Simulation summary

r2SCAN+SOC gives orthorhombic WGeSi (Amm2) a DOS within ~0.4 eV of E$_F$ of 0.162 states/eV per atom.
DFT-LDA predicts that Si4CGe3 (Cm) (remark: doubtful: it relaxed to a cell whose proportions differ from the given one's by over 8%) has a DOS within ~0.4 eV of E$_F$ of 0.105 states/eV per atom.
DFT (PBEsol) gives monoclinic ordered Fe$_3$NiAs$_{1.5}$P$_{0.5}$ (Pm) a DOS within ~0.4 eV of E$_F$ of 0.862 states/eV per atom, a spin polarization near E$_F$ of -45.80 %, a maximum site-projected spin moment of 1.805 μ_B and an E$_{mix}$ (ref. Fe$_3$NiP$_2$ and Fe$_3$NiAs$_2$, both Pmn21) of 2.776 meV/atom.
PBE+D3(BJ) predicts that Sb$_{\mathrm{S}}$ in trigonal ordered PtS$_{0.5}$Se$_{1.5}$ (P3m1) (1 of 4 replaced) has a DOS within ~0.4 eV of E$_F$ of 0.246 states/eV per atom.
DFT (PBE) gives Zr$_{\mathrm{Nb}}$ (site 1 of 4) in orthorhombic ordered Ta$_{0.2}$Nb$_{0.8}$N (Amm2) (25% Zr doping) a DOS within ~0.4 eV of E$_F$ of 0.289 states/eV per atom.
DFT (PBEsol) predicts that rhombohedral perovskite lanthanum cobaltate has a DOS within ~0.4 eV of E$_F$ of 0.663 states/eV per atom.
r2SCAN+rVV10 predicts that Te substituting for Se in Ta2Se (P4/nmm) (1 in 8) has a DOS within ~0.4 eV of E$_F$ of 0.521 states/eV per atom.
vdW-DF2 predicts that a neutral Te-on-Mo antisite in TiMoS3Te (P3m1) (24-atom cell) has a DOS within ~0.4 eV of E$_F$ of 0.491 states/eV per atom, a spin polarization near E$_F$ of 10.10 %, a net spin magnetic moment per cell of 0.604 μ_B and a maximum site-projected spin moment of 0.145 μ_B.
MS2 predicts that Sr$_{\mathrm{K}}$ in hexagonal KAu$_5$ (P6/mmm) (1 of 6 replaced) has a DOS within ~0.4 eV of E$_F$ of 0.246 states/eV per atom.
r2SCAN meta-GGA predicts that neutral O$_{\mathrm{i}}$ in orthorhombic W$_3$GeSi$_5$ (Fmm2) (simulation box of 27 atoms) has a DOS within ~0.4 eV of E$_F$ of 0.166 states/eV per atom.
optB88-vdW predicts that Sb$_{\mathrm{Nb}}$ in orthorhombic NbVN$_2$ (Pmm2) (12.5% Sb doping) (remark: doubtful: the average over energy may be far from the value at the Fermi level itself, and can even change the other way) has a DOS within ~0.4 eV of E$_F$ of 0.181 states/eV per atom.
DFT-LDA gives tetragonal NaLiGaH$_2$ (I4mm) a DOS within ~0.4 eV of E$_F$ of 0.091 states/eV per atom.
DFT-LDA predicts that neutral Si$_{\mathrm{C}}$ in trigonal Si$_3$CGe$_2$ (P3m1) (simulation box of 24 atoms) has a DOS within ~0.4 eV of E$_F$ of 0.125 states/eV per atom.
DFT (PBE) gives a neutral Si-on-Pt antisite in PtSi4 (P4/nbm) (40-atom cell) a DOS within ~0.4 eV of E$_F$ of 0.359 states/eV per atom.
r2SCAN meta-GGA predicts that S$_{\mathrm{C}}$ in Zr$_2$AlC MAX phase (P6$_3$/mmc) (1 of 8 replaced) has a DOS within ~0.4 eV of E$_F$ of 0.370 states/eV per atom.
SCAN gives a neutral B vacancy in AlB2-type HfB2 (P6/mmm) (24-atom cell) a DOS within ~0.4 eV of E$_F$ of 0.229 states/eV per atom.
DFT-LDA gives a neutral H interstitial in TaWMo2Se8 (P-6m2) (36-atom cell) a DOS within ~0.4 eV of E$_F$ of 0.297 states/eV per atom.
DFT (PBE) gives tetragonal RhAl$_3$ (P4/mmm) a DOS within ~0.4 eV of E$_F$ of 0.402 states/eV per atom.
LAK gives B$_{\mathrm{O}}$ (4-fold site) in tetragonal KNb$_4$O$_5$F (P4/mmm) (10% B doping) a DOS within ~0.4 eV of E$_F$ of 0.258 states/eV per atom.
r2SCAN meta-GGA gives hexagonal TiNbCN (P$\bar{6}$m2) a DOS within ~0.4 eV of E$_F$ of 0.477 states/eV per atom.
r2SCAN meta-GGA predicts that Zr substituting for Nb in A15 Nb3Al (Pm-3n) (4.17% Zr) (remark: doubtful: the average over energy may be far from the value at the Fermi level itself, and can even change the other way) has a DOS within ~0.4 eV of E$_F$ of 1.172 states/eV per atom.
r2SCAN meta-GGA gives Bi2AlRuO6 (R-3) (remark: doubtful) a DOS within ~0.4 eV of E$_F$ of 0.302 states/eV per atom and a spin polarization near E$_F$ of -91.26 %.
LDA (VWN) gives Cl substituting for B in V5B2Si (I4/mcm) (25% Cl) a DOS within ~0.4 eV of E$_F$ of 0.539 states/eV per atom.
optB86b-vdW gives hexagonal NaAg$_2$ (P6/mmm) a DOS within ~0.4 eV of E$_F$ of 0.266 states/eV per atom.
DFT (PBE) gives monoclinic ordered PtGe$_{0.125}$Si$_{0.875}$ (Pm) a DOS within ~0.4 eV of E$_F$ of 0.259 states/eV per atom.
DFT-LDA gives neutral Vac$_{\mathrm{N}}$ (3-fold site) in tetragonal ScV$_4$N$_5$ (P4/mmm) (simulation box of 30 atoms) a DOS within ~0.4 eV of E$_F$ of 0.704 states/eV per atom, a net spin magnetic moment per cell of 0.001 μ_B and a maximum site-projected spin moment of 0.003 μ_B.
r2SCAN meta-GGA predicts that a neutral P interstitial in InP3 (R-3m) (32-atom cell) has a DOS within ~0.4 eV of E$_F$ of 0.104 states/eV per atom.
DFT (PBEsol) gives Ge$_{\mathrm{Al}}$ (site 3 of 3) in monoclinic zirconium trialuminide (ZrAl$_3$) (C2/m) (1 of 24 replaced) a DOS within ~0.4 eV of E$_F$ of 0.272 states/eV per atom.
DFT-LDA gives trigonal ordered TaSe$_{0.5}$S$_{1.5}$ (P3m1) a DOS within ~0.4 eV of E$_F$ of 0.465 states/eV per atom.
DFT (PBEsol) gives orthorhombic AgCuZn (Imma) a DOS within ~0.4 eV of E$_F$ of 0.338 states/eV per atom.
r2SCAN+SOC gives hexagonal Cu$_3$Sn (P6$_3$/mmc) a DOS within ~0.4 eV of E$_F$ of 0.269 states/eV per atom.
DFT (PBEsol) predicts that neutral Ta$_{\mathrm{Mo}}$ in trigonal TaMoN$_2$ (P$\bar{3}$m1) (simulation box of 36 atoms) has a DOS within ~0.4 eV of E$_F$ of 0.358 states/eV per atom.